Computed values

When an O atom (neighbours Zn at 1.88 Å (which has 4 O), Zn at 2.01 Å (4 O), In at 2.17 Å (4 O), In at 2.38 Å (4 O); 2.62 Å from the defect) at an O vacancy holding one H (charge -1; as H on metal; the missing O was bonded to 1 In, 1 Ga and 2 Zn; nearest metals Ga at 1.9 Å, Zn at 2.1 Å, In at 2.4 Å, Zn at 2.6 Å and In at 3.3 Å) in a-In–Ga–Zn–O with cation ratio In:Ga:Zn = 1:1:4 is calculated with LAK on r²SCAN geometries (remark: such values missed their lab check; a learned potential made the glass; it may ionize in a larger cell; metals trap two of the electrons, and in HSE06 such forms are almost never as stable as charge +1), the C_Q(¹⁷O) is -1.94 MHz and the asymmetry parameter η of the electric field gradient tensor is 0.88.
When CH3CH2I* → CH3CHI* + H* on Ru(0001) at a p-cymene precoverage of 0.6 nm⁻² (1.59 nm² cell, cymene: p-cymene) is calculated with RPBE//rev-vdW-DF2 (remark: only an estimate, as no saddle converged; further bonds break past the saddle; the top lies below the separated reactants or products), the E_a from the adsorbed reactant is 0.72 eV and the transition-state energy relative to the separately adsorbed products is -1.05 eV.